Compound & Space group & Case & measured & Method & Work function φ [eV] \\
\hline
hcp barium metal & - & (10-10)-oriented surface, thickness t = 3.8 Å & Ba (bcc (A2), Im-3m): work function 2.56 eV (photoelectric) & PBEsol & 2.38 \\
ZrAgAl & P-62m & (10-10)-oriented surface, thickness t = 17.6 Å & - & optPBE-vdW & 3.91 \\
Ca2Pd2In3 & C2/m & (110) surface, 8.0 Å film & - & PBEsol & 3.23 \\
RuRh₃ & P4/mmm & (110)-oriented surface, thickness t = 7.5 Å & - & r2SCAN & 5.05 \\